Within PBE0, O_N (next to 3 Ge) in Ge3Si3N8 in No. 174 (6.25% O-doped) is found to have a calculated widest gap near the Fermi level of 4.075 eV and a calculated gap between filled and empty levels of 0.000 eV.